With r²SCAN+U, we obtain for Zn₃FeInO₆ (R3m) a 11 component of the elastic stiffness tensor in Voigt notation of 243 GPa, a 12 component of the elastic stiffness tensor in Voigt notation of 145 GPa, a 13 component of the elastic stiffness tensor in Voigt notation of 111 GPa, a 33 component of the elastic stiffness tensor in Voigt notation of 255 GPa, a 44 component of the elastic stiffness tensor in Voigt notation of 47.8 GPa and a 14 component of the elastic stiffness tensor in Voigt notation of -4.7 GPa. Calculations on Ba3Ti2MoO9 (C2/m) with r²SCAN+U yield a 44 component of the elastic stiffness tensor in Voigt notation of 103 GPa, a 55 component of the elastic stiffness tensor in Voigt notation of 106 GPa, a 66 component of the elastic stiffness tensor in Voigt notation of 101 GPa, a 15 component of the elastic stiffness tensor in Voigt notation of 5.7 GPa, a 25 component of the elastic stiffness tensor in Voigt notation of -9.2 GPa and a 35 component of the elastic stiffness tensor in Voigt notation of 6.9 GPa. Calculations on ordered Sr₂PBr₀.₅Cl₀.₅ (P2/m) with r²SCAN+rVV10 yield a 11 component of the elastic stiffness tensor in Voigt notation of 73.0 GPa, a 12 component of the elastic stiffness tensor in Voigt notation of 20.8 GPa, a 13 component of the elastic stiffness tensor in Voigt notation of 21.3 GPa, a 22 component of the elastic stiffness tensor in Voigt notation of 73.1 GPa, a 23 component of the elastic stiffness tensor in Voigt notation of 21.4 GPa and a 33 component of the elastic stiffness tensor in Voigt notation of 48.6 GPa. Calculations on Sc3Pd2Au3 (P-62m) with r²SCAN yield a 11 component of the elastic stiffness tensor in Voigt notation of 197 GPa, a 12 component of the elastic stiffness tensor in Voigt notation of 114 GPa, a 13 component of the elastic stiffness tensor in Voigt notation of 86.4 GPa, a 33 component of the elastic stiffness tensor in Voigt notation of 138 GPa and a 44 component of the elastic stiffness tensor in Voigt notation of 45.2 GPa. With r²SCAN, we obtain for MnCuZnGa (Pmmm) a 11 component of the elastic stiffness tensor in Voigt notation of 160 GPa, a 12 component of the elastic stiffness tensor in Voigt notation of 76.4 GPa, a 13 component of the elastic stiffness tensor in Voigt notation of 81.2 GPa, a 22 component of the elastic stiffness tensor in Voigt notation of 182 GPa, a 23 component of the elastic stiffness tensor in Voigt notation of 79.2 GPa and a 33 component of the elastic stiffness tensor in Voigt notation of 174 GPa. Calculations on BiVO(PO₄) (P1̄) with r²SCAN+U yield a 44 component of the elastic stiffness tensor in Voigt notation of 40.5 GPa, a 55 component of the elastic stiffness tensor in Voigt notation of 50.3 GPa, a 66 component of the elastic stiffness tensor in Voigt notation of 40.9 GPa, a 14 component of the elastic stiffness tensor in Voigt notation of 9.8 GPa, a 15 component of the elastic stiffness tensor in Voigt notation of 3.6 GPa and a 16 component of the elastic stiffness tensor in Voigt notation of 20.1 GPa. With r²SCAN+rVV10, we obtain for La4Se7S (P1) a 45 component of the elastic stiffness tensor in Voigt notation of -0.5 GPa, a 46 component of the elastic stiffness tensor in Voigt notation of -0.1 GPa and a 56 component of the elastic stiffness tensor in Voigt notation of -1.5 GPa. With r²SCAN+rVV10, we obtain for roubaultite (Cu₂U₃O₈(CO₃)₂(OH)₂·4H₂O) a 45 component of the elastic stiffness tensor in Voigt notation of 12.3 GPa, a 46 component of the elastic stiffness tensor in Voigt notation of 5.3 GPa and a 56 component of the elastic stiffness tensor in Voigt notation of 14.1 GPa.